triclinic NaH₂As₃O₉ [No. 2], neutral H monovacancy (V_H) (site 2 of 2), pure-element reservoirs, 30-atom supercell / SevenNet-l3i5+D3(BJ) (machine-learned potential) / formation energy 2.77 eV